Computed values

According to r2SCAN ΔSCF on r2SCAN+rVV10 geometries, a surface Co atom (bonded to 9 Co, and to 2 C of the adsorbate; 0.1 Å above the adsorbate-free surface's top heavy atom; one of 2 alike) beside intact adsorbed PhSH on bare Co(0001) (coverage 1.19 per nm²) (remark: its lab check passed, but had no case like this; its calibration, in a metal, may not carry over; at best metastable, as a reacted form is lower; about the mean of a spin-split line) has a Co 2p3/2 core-level binding energy (CLBE, Fermi-level reference, aligned to one measured peak) of 778.38 eV.